Calculated properties

crystal; symmetry; case; theory; aggregate shear-wave velocity VS [km/s]; Debye temperature from elastic wave velocities [K]
SnGeSi4; I-4m2, no. 119; superlattice period 1 + 1; GFN1-xTB (tight binding); 3.026; 350.7
Al2SbAs; P-4m2; 1 + 1 superlattice; GGA-PBEsol; 2.907; 322.0
Al2Ga2PAs2Sb; Amm2; 1 + 1 superlattice; GGA-PBE; 3.006; 342.0
GaAlSb2; Cm, no. 8; -; PET-MAD-S 1.6 (machine-learned potential); 2.358; 253.6